DFT results

Q: What does DFT-r2SCAN give for Np3MnNa4N8 (P-1, triclinic)?
A: The m_e* at 5° from [101] is 0.34 m₀, the m_e* at 3° from [10−1] is 11 m₀ and the electron effective mass at 3° from the normal to the ac plane is 30 m₀.

Q: What does r2SCAN+rVV10 give for KFrS (P4/nmm, tetragonal)?
A: The n(K 3p) per atom summed over filled states is 6.0, the centroid of the occupied K 3p PDOS (E_VBM = 0) is -13.30 eV, the n(S 3p) per atom summed over filled states is 5.4 and the centroid of the occupied S 3p PDOS (E_VBM = 0) is -0.38 eV.

Task: estimate the DFT-HSE06 result for GdLaO2I2 (P4mm, tetragonal).
Answer: calculated smallest direct band-gap energy E_g,dir 4.51 eV and calculated E_g (with SOC) 4.14 eV

Q: What does r2SCAN+rVV10 give for In2La5Te2 (Cmce, orthorhombic)?
A: The single-crystal elastic constant C44 is 26.1 GPa, the single-crystal elastic constant C55 is 24.0 GPa and the single-crystal elastic constant C66 is 9.6 GPa.

Q: What does DFT-r2SCAN give for NbMnBa2S6 (Fm-3m, cubic)?
A: The Drude plasma energy ħΩ_p is 2.55 eV, the rms band velocity at the Fermi level is 4.35 ×10⁵ m/s and the electrical resistivity times electron MFP is 40.8 ×10⁻¹⁶ Ω m².

Task: estimate the r2SCAN+U result for ZrInMnF7 (Cmcm, orthorhombic).
Answer: m_e*[100] 0.85 m₀, electron effective mass along the c axis 1.3 m₀ and electron mass parallel to the b-axis 2.0 m₀

Q: What does DFT-r2SCAN give for HfPd2Sb (P4/mmm, tetragonal)?
A: The minimum Pd–Pd interatomic distance is 2.71 Å, the Pd–Hf nearest-neighbor distance is 2.86 Å and the Hf–Sb nearest-neighbor distance is 2.95 Å.

Task: estimate the r2SCAN+U result for FeSr2GeO6 (Fm-3m, cubic).
Answer: Sr 4d projected DOS at the Fermi level (states/eV per Sr atom) 0.014, Fe 3d projected DOS at the Fermi level (states/eV per Fe atom) 0.39, Ge 4s projected DOS at the Fermi level (states/eV per Ge atom) 0.002, Ge 4p projected DOS at the Fermi level (states/eV per Ge atom) 0.041 and O 2p projected DOS at the Fermi level (states/eV per O atom) 0.48

Q: What does r2SCAN+rVV10 shifted to the HSE06 gap give for BaAg4Te3 (P4/mmm)?
A: The calculated excess of the optical onset over the energy gap is 0.27 eV, the photon energy at which the direct absorption coefficient reaches 10 μm⁻¹ is 2.14 eV, the α at 589 nm (direct transitions only) is 9.0 per μm and the theoretical maximum power conversion efficiency of a 0.5 μm thick solar cell from direct absorption is 22.2 %.

Task: estimate the DFT-r2SCAN result for Ta6CrRu3 (P21/m).
Answer: Drude plasma energy ħΩ_p 3.21 eV, rms band velocity at the Fermi level 4.42 ×10⁵ m/s, electrical resistivity times electron MFP 23.1 ×10⁻¹⁶ Ω m², minimum plasma energy ħω_p 3.00 eV, maximum plasma frequency 3.38 eV and electrical resistivity times electron mean free path (ρ·λ) for transport along the best axis 21.1 ×10⁻¹⁶ Ω m²

Task: estimate the DFT-r2SCAN result for Mg3CaSiN4 (I4_1/a, tetragonal).
Answer: n(Si 3p) per atom summed over filled states 1.1, centroid of the occupied Si 3p PDOS (E_VBM = 0) -3.77 eV, n(N 2p) per atom summed over filled states 4.9 and centroid of the occupied N 2p PDOS (E_VBM = 0) -2.05 eV

Task: estimate the DFT-r2SCAN result for MoSc3C3 (Cmcm, orthorhombic).
Answer: volume 14.0 A^3/atom